Within ωB97X-D3(BJ), the transition state of the gas-phase reaction MoOCl4 + B(OH)(OSiH3)2 → MoO(OB(OSiH3)2)Cl3 + HCl (singlet path; second reactant: a molecular model of boron's hydroxyl; surface modeled: silica) is found to have a d(H–Cl) of the forming bond of 1.51 Å and a MBO(H···Cl) for the bond being formed of 0.58. the gas-phase dissociation Zn(NMe2) → Zn + NMe2 was studied in PBE0-D3(BJ)//ωB97X-D3(BJ) (remark: not checked against measurements), where its bond cleavage energy at 0 K equals 0.36 eV. Within r2SCAN on HSE06 geometries, Cu substituting for Zr (Cu_Zr) in monoclinic zirconia (charge +2, spin 3/2, about C1 symmetry, nucleus: Zr with 7 O at 2.04 to 2.36 Å, 2.36 Å from the atom with the most spin) (remark: hardly checked against measurements for such a metal; a lower, rearranged state exists; the ground state is unsure; the isotropic part lacks core polarization; in a test radical the isotropic part was over 25% off the all-electron value) is found to have a ⁹¹Zr anisotropic hyperfine coupling constant b (A∥ = a + 2b) of -0.19 MHz. Within r2SCAN on HSE06 geometries, interstitial Sc in diamond cubic Si (Fd-3m) (charge +1, spin 1, about C3v symmetry, nucleus: Sc with 10 Si at 2.50 to 2.82 Å, part of the defect and with the most spin) (remark: not checked against measurements; the ground state is unsure) is found to have a nuclear quadrupole coupling constant of ⁴⁵Sc of -4.38 MHz. Within DFT-r2SCAN, an O atom (bonded to 2 In and 2 Zn; 3.16 Å from the defect) at an O vacancy holding one H (charge +1; as H on metal; the missing O was bonded to 1 In, 1 Ga and 1 Zn; nearest metals Zn at 2.0 Å, Ga at 2.0 Å, In at 2.5 Å, Ga at 2.7 Å and Ga at 3.1 Å) in InGaZnO₄ in the amorphous phase (remark: not checked against measurements; a learned potential made the glass; without the cell's charged background, about 0.2 eV higher per unit of positive charge; with the core hole its sign may differ) is found to have an O 1s XPS binding energy shift (initial-state approximation) referenced to the mean of all O sites in the defect-free film of 0.49 eV and an initial-state O 1s core-level shift (CLS) from the same atom's binding energy in the pristine structure of -0.01 eV. Within PBEsol + defect scattering theory, a N interstitial defect (Nᵢ) in zirconium trialuminide (I4/mmm) (ZrAl3 prototype, tI16) (remark: not checked against measurements; another form has nearly the same energy) is found to have an isotropic average of the dilute-limit defect resistivity per at.% of 22.6 μΩ cm per at.%. Within r2SCAN+rVV10, an F atom (bonded to C; one of 6 alike) of intact adsorbed hexafluoroacetylacetone (enol) on bare NiAl(110) (coverage 1.08 per nm²) is found to have a d(F–C) of 1.34 Å and a z coordinate relative to the highest non-hydrogen atom of the slab without adsorbate of 2.9 Å. The adsorbed product of the step O-H* + Si(nPr)(OMe)3 → O-Si(nPr)(OMe)2* + MeOH on OH-terminated α-cristobalite SiO₂(101) bearing 4.9 single Si–OH groups per square nanometer (adsorbed at an areal density of 0.61/nm²) was studied in r2SCAN on r2SCAN+rVV10 geometries (remark: the product may have lower forms), where its vacuum level (VL) shift due to the adsorbate, referenced to the adsorbate-free surface equals -0.65 eV.